| compound | symmetry | experiment | functional | density of states within about 0.2 eV of the Fermi level [states/eV per atom] | mean Fermi velocity [10⁵ m/s] | spin polarisation near the Fermi level [%] | largest spin moment on one atom [μB] |
|---|---|---|---|---|---|---|---|
| NiFe | Pm3̄m | Fe0.5Ni0.5 (alloy, Fm-3m): ordered moment 2.6 μB (for Fe, neutron diffraction and magnetometry) | DFT (PBEsol) | 1.569 | 2.418 | -81.47 | 2.691 |